## monoclinic Hg₃Se₂Te in Cc, (010) slab, d_slab = 6.7 Å
HSE results
remark: doubtful: it includes the strain energy of another functional's geometry
specific surface energy: 0.1 J/m2

## Sc3Rh2PdGa3 in P-62m, (10-10) surface, 12.4 Å film
HSE results
remark: doubtful: it includes the strain energy of another functional's geometry
specific surface energy: 1.8 J/m2